When RaCeO₃ (space group Imma, no. 74) is calculated with r²SCAN, the r2SCAN band gap without spin-orbit coupling is 2.46 eV.